Task: estimate the r2SCAN result for L12 ZrPt₃ (space group No. 221) (-0.75% biaxial strain in the (001) plane).
Answer: density ρ 17.40 g/cm3, avg. NN distance rNN 2.823 Å, shortest Pt–X distance (X in the first shell) 2.823 Å, largest Pt–ligand distance in the first coordination shell 2.844 Å and (001) out-of-plane strain 0.741 %